In the lab, BiNa3 (P63/mmc) shows a formation enthalpy of -45.5 kcal/mol, or -0.493 eV/atom (hexagonal, 298 K). GGA-PBEsol predicts that hexagonal BiNa3 in P63/mmc, no. 194 has an energy of formation of -0.30 eV/atom. PET-OMat-S (machine-learned potential) predicts that Pb6SeS5 in C2/m, no. 12 has an energy of formation of -0.55 eV/atom. Measurements on AgReO4 (I41/a) find a formation enthalpy of -176 kcal/mol (298 K). r2SCAN meta-GGA gives AgReO4 in I41/a an energy of formation of -1.41 eV/atom. r2SCAN meta-GGA predicts that TiBrCl3 in P1 (remark: doubtful: it includes the strain energy of another functional's geometry) has an energy of formation of -1.72 eV/atom. GGA-PBEsol predicts that vacancy-ordered double perovskite HfRb2Cl6 has an energy of formation of -2.24 eV/atom. PET-OMat-S+D3(BJ) (machine-learned potential) predicts that GaInSSe in R3m, no. 160 has an energy of formation of -0.56 eV/atom. PET-OMAD-S (machine-learned potential) gives Ga2Al3P5 in I-4m2, no. 119 an energy of formation of -0.50 eV/atom. GGA-PBEsol predicts that GaInAl2O6 in R3, no. 146 (remark: doubtful: it includes the strain energy of another functional's geometry) has an energy of formation of -2.39 eV/atom. GGA-PBE predicts that MoVTaTiSi8 in Pmm2, no. 25 has an energy of formation of -0.31 eV/atom. Measurements on Na2SO4 (Fddd) find a formation enthalpy of -2.066 eV/atom (298 K). DFT-LDA predicts that phase V Na2SO4 (remark: doubtful: it includes the strain energy of another functional's geometry) has an energy of formation of -2.04 eV/atom. PBE+D3(BJ)+SOC predicts that a free-standing 2D crystal of BiSbSTe2 in R3m, no. 160 (1 layer) (remark: doubtful: it includes the strain energy of another functional's geometry) has an energy of formation of -0.09 eV/atom. GGA-PBEsol gives Fe2Co3Ni3 in Pmmm (remark: doubtful: it includes the strain energy of another functional's geometry) an energy of formation of -0.02 eV/atom. DFT-LDA gives TaRbCs2O8 in I-42m, no. 121 an energy of formation of -1.72 eV/atom. GGA-PBEsol predicts that Fe4TeSeO12 in Cmmm, no. 65 has an energy of formation of -1.12 eV/atom. MACE-MPA-0 (machine-learned potential) gives CoMo2S4 in C2/m, no. 12 an energy of formation of -0.62 eV/atom. GGA-PBEsol gives InAlGa2As3Sb in Cm an energy of formation of -0.25 eV/atom.